Simulation summary

Crystal & Space group & Case & Functional & Remark & Result \\
\hline
Cd4SSe2Te & R3m & - & r2SCAN+SOC & - & volume 29.4 Å³ per atom \\
Hf4CoSi & I422 & - & GAM & - & ΔH_f -0.53 eV/atom \\
SrCr2F6 & P-31m & - & DFT-r2SCAN & - & calculated density 3.784 g/cm³; average nearest-neighbor distance ⟨d_NN⟩ 2.131 angstrom; lattice parameter a 5.614 angstrom; cell parameter along the c axis 4.914 angstrom; average nearest-neighbor distance at the 6-coordinate Cr site 2.091 angstrom \\
chalcopyrite copper gallium diselenide & - & under uniaxial strain of -1.6% in the [100] direction & DFT-r2SCAN & - & ΔE vs. the undeformed cell 0.961 meV atom⁻¹; uniaxial stress σ (positive in tension) -0.869 GPa \\
Sc3GaN & Pm-3m & - & DFT (LDA) & without LO-TO splitting & highest phonon wavenumber at q = 0 (without LO–TO splitting) 555 cm-1 \\
ordered Ge0.5Si5.5C & R3m & under uniaxial strain of -2.4% in the [0001] direction & OFR2 & - & computed band gap 0.00 eV \\
CaBr2 & R-3m & - & rev-vdW-DF2 & doubtful: two programs disagree under rev-vdW-DF2 & κ_L along the c axis at room temperature 0.948 W/m·K \\
WIr2Rh & Cmcm & - & DFT-HSE06 & - & density of states within about 0.4 eV of the Fermi energy 0.468 states/eV per atom; highest zone-center phonon frequency of the computed cell 236.2 cm-1; enthalpy of mixing ΔH_mix from the P63/mmc end members WIr3 and WRh3 -3.485 meV atom⁻¹ \\